Computed values

Calculations on half-Heusler TaCoSn (F-43m) with GW (G0W0@r²SCAN) yield a computed energy gap of 1.18 eV.

With r²SCAN+U, we obtain for triclinic Cr₄OF₁₁ (P1, no. 1) an average Bader volume per Cr atom of 7.3 Å^3, an average Bader volume per O atom of 13.2 Å^3 and an average Bader volume per F atom of 12.8 Å^3.